SrMo2TeO9 in P21
functional: G0W0@HSE06
least direct gap by G0W0 from HSE06: 5.20 eV
excess of the least direct gap over the band gap by G0W0 from HSE06: 0.08 eV

ZnGaAlO4 in Imma, (001) surface
functional: r2SCAN+rVV10
ionization energy: 6.6 eV

Ta₂Si in No. 140, NM calculation
functional: r²SCAN
volume: 16 Å³/atom

MgMn2I6 in P-31m
functional: r2SCAN with spin-orbit coupling, self-consistent
self-consistent anisotropy constant K in r2SCAN: 0.07 MJ/m³
self-consistent anisotropy energy per magnetic atom in r2SCAN: 0.070 meV